Simulation summary

1. ordered Ge$_{0.5}$Si$_{0.5}$O$_2$ (P2$_1$, monoclinic), P at the O position (site 1 of 4), 1 in every 16 substituted: DFT (PBEsol) substitution energy 5.25 eV
2. Ca2SnPCl3 (P4/mmm): DFT (PBE) unit-cell parameter a 5.798 Å, unit-cell edge length c 5.710 Å
3. GaNb$_2$Rh(110) slab (Pmmm, orthorhombic), 4.6 Å thin film: DFT (PBE) DOS near E$_F$ (about ±0.2 eV) 1.118 states/eV per atom
4. h-Al$_2$Ti(010) slab, 6.0 Å thin film: MACE-MPA-0 (machine-learned potential) specific surface energy 1.67 J/m2